Calculated properties

crystal & case & functional & remark & result \\
\hline
low-density a-InGaZnO4 (ρ = 5.24 g/cm³) & O atom (neighbours Zn at 1.92 Å (which has 4 O), Zn at 1.99 Å (4 O), In at 2.03 Å (4 O), Zn at 2.32 Å (4 O); 3.57 Å from the defect) at an O vacancy holding one H (charge 0; as H on metal; the missing O was bonded to 2 In and 2 Zn; nearest metals In at 1.8 Å, In at 2.2 Å, Zn at 2.3 Å, Zn at 2.5 Å and Ga at 4.0 Å) & DFT-r2SCAN & not checked against measurements; a learned potential made the glass; this form is never the stable one in HSE06 & ¹⁷O isotropic hfcc -47.7 MHz; oxygen-17 principal hyperfine parameter A of smallest magnitude -37.5 MHz; intermediate-magnitude ¹⁷O A-tensor principal component -37.5 MHz; largest-magnitude principal component of the oxygen-17 hyperfine interaction -68.0 MHz \\
a-SiO2 slab with 4.1 surface OH per nm² & reaction Si(nBu)(OH)3 → C4H11O3Si* + H* (by O-H scission, opening one of the surface's Si-O bonds; Si(nBu)(OH)3 = butyltrihydroxysilane), 1.45 nm² supercell & optB88-vdW//r2SCAN+rVV10 & not checked against measurements; one patch of a glass that a learned potential made; the slab has a lower form & reaction energy before product desorption, relative to the separated reactants, with the surface annealed -1.77 eV \\